niggliite (PtSn) ((11-20) biaxial strain, ε = -0.8%) was studied in mBEEF, where its average DOS within approximately ±0.2 eV of the Fermi level equals 0.334 states/eV per atom, its mean Fermi speed equals 10.60 10⁵ m/s, its strain-induced change in total energy equals 1.188 meV atom⁻¹ and its mean in-plane stress σ_∥ (positive = tensile) equals -1.550 GPa.

Within r2SCAN+D3(BJ)-ATM, ordered HgSn0.5Si0.5As2 (space group I-4, no. 82) is found to have an average volume per atom of 25.9 Å³/atom.